Hg2PbSeTe2 [Imm2]; LDA; volume 35.8 Å³/atom
KLaTe2 [R-3m], -3% uniaxial strain along [1-100]; GGA-PBEsol; static dielectric constant 13.1
BiAgEu [P6_3/mmc], (0001)-plane biaxial strain: +2%; rSCAN (remark: doubtful); density of states within about 0.2 eV of the Fermi level 0.568 states/eV per atom; spin polarisation near the Fermi level 90.76 %
GaInNSb [P3m1], (0001)-plane biaxial strain: -3%; GGA-PBEsol (remark: doubtful); mean Fermi velocity 5.012 10⁵ m/s; energy relative to the unstrained cell 14.36 meV/atom